First-principles data

Formula & Symmetry & Method & Total magnetic moment per atom [Bohr magnetons per atom] \\
\hline
ZrSiP & P4/nmm & r2SCAN & 0.0 \\
lutetium zirconium carbide (Lu3Zr13C14) & Pm-3m & r2SCAN & 0.0 \\